First-principles data

DFT-r2SCAN run on ZnAu2SiTe4 in I-42m (remark: without LO-TO splitting) finished: highest zone-center phonon frequency = 327 cm-1
rVV10 run on Nb2PtS4Se2 in C2/m (remark: without LO-TO splitting) finished: highest zone-center phonon frequency = 358 cm-1